AsI<sub>6</sub>MnTl (P312, #149), (11-20) face, d<sub>slab</sub> = 14.6 Å | HSE06 | electron affinity (EA): 3.97 eV
ordered HfSe<sub>1.5</sub>Te<sub>0.5</sub> (Pm, #6), free-standing 2D crystal, thickness 1 layer | rVV10 | ionisation energy: 5.09 eV